{"formula": "hexagonal Os3IrB4 (osmium iridium boride)", "sg": "P-6m2, no. 187", "xc": "r²SCAN", "bulk modulus [GPa]": 362}
{"formula": "orthorhombic Y2ZrN2S2", "sg": "Cmce, no. 64", "xc": "r2SCAN+rVV10", "density [g/cm³]": 4.88, "energy above competing phases [meV/atom]": 74, "cohesive energy [eV/atom]": 6.46}
{"formula": "rhombohedral Mn3MoO6 (manganese molybdenum oxide)", "sg": "R-3, no. 148", "xc": "r2SCAN+U", "gain of a spin spiral over the lowest collinear order [meV per magnetic atom]": 0.0, "twist of the spin spiral [° per nm]": 0, "angle from collinear of the spiral's nearest spins that turn [°]": 0.00}
{"formula": "Y2IrSe5", "sg": "Pbam", "xc": "r2SCAN+rVV10", "density [g/cm³]": 7.30, "energy above competing phases [meV/atom]": 103, "cohesive energy [eV/atom]": 5.15, "states at Fermi level [per eV per atom]": 0.29}
{"formula": "tetragonal Fe-Al compound Fe4Al5", "sg": "P4/m, no. 83", "xc": "r²SCAN", "magnetic moment [μB per atom]": 0.00}
{"formula": "monoclinic CuO", "sg": "C2/c, no. 15", "observed": "density = 6.4 g/cm³ (293 to 298 K)", "xc": "HSE06", "theoretical least direct gap [eV]": 2.81, "density [g/cm³]": 6.09, "energy above competing phases [meV/atom]": -164}
{"formula": "Cu2MgIn2S5", "sg": "Cm", "xc": "r²SCAN", "bulk modulus [GPa]": 70}
{"formula": "tetragonal CaCoN (calcium cobalt nitride)", "sg": "P4_2/mmc, no. 131", "case": "(001) facet", "xc": "r²SCAN", "surface energy [J/m²]": 1.37}
{"formula": "AuSbO2", "sg": "C2/c", "xc": "r2SCAN+rVV10", "formation energy [eV per atom]": -0.84}
{"formula": "SnOS", "sg": "I4/m", "xc": "PET-MAD, harmonic, on a structure that the potential relaxed and DFT didn't", "lowest optical phonon at Γ (negative if imaginary) by a learned potential [cm⁻¹]": 83, "highest phonon at Γ without the LO shift by a learned potential [cm⁻¹]": 626, "lowest phonon among the waves that double the cell (negative if imaginary) by a learned potential [cm⁻¹]": 24, "most imaginary phonon (negative, or 0 if there is none) by a learned potential [cm⁻¹]": 0, "top of the phonon spectrum by a learned potential [cm⁻¹]": 634, "mean phonon frequency by a learned potential [cm⁻¹]": 285}
{"formula": "triclinic Y2Zr2O7 (yttrium zirconium oxide)", "sg": "P-1, no. 2", "xc": "r2SCANh", "magnetic moment [μB per atom]": 0.00}
{"formula": "LiLa4AlTiO10", "sg": "Cmc21", "xc": "HSE06", "theoretical band gap [eV]": 4.88}
{"formula": "triclinic AlTaWO7 (aluminum tantalum tungsten oxide)", "sg": "P-1, no. 2", "xc": "r2SCAN+rVV10", "formation energy [eV per atom]": -2.78}
{"formula": "cubic LiMn2H4 (lithium manganese hydride)", "sg": "Fd-3m, no. 227", "xc": "r²SCAN", "magnetic moment [μB per atom]": 0.76}
{"formula": "orthorhombic TiSeF8", "sg": "P2_12_12_1, no. 19", "xc": "r2SCAN+rVV10", "formation energy [eV per atom]": -2.75}
{"formula": "trigonal MgScNH2", "sg": "P3m1, no. 156", "xc": "r²SCAN", "formation energy [eV per atom]": -0.94}